DFT results

| crystal | space group | method | E(VB) − E(VB−1) in the spin channel of the valence-band maximum [eV] |
|---|---|---|---|
| CuZnTi(PO4)3 | R3c, rhombohedral | r2SCAN meta-GGA | 0.04 |
| CuNpBr6 | C2, monoclinic | r2SCAN+rVV10 | 0.00 |
| Na3TiF8 | Cmcm, orthorhombic | r2SCAN meta-GGA | 0.00 |
| Mn(NO3)2 | Pa-3, cubic | r2SCAN+U | 0.00 |